Computed values

Formula & Symmetry & System & Functional & Electron affinity [eV] \\
\hline
Ag1 In1 S4 Zn2(101) slab & I$\bar{4}$2m, tetragonal & outermost layer a half-occupied layer of Ag, subsurface S, from the bulk band edges & r2SCAN & 4.49 \\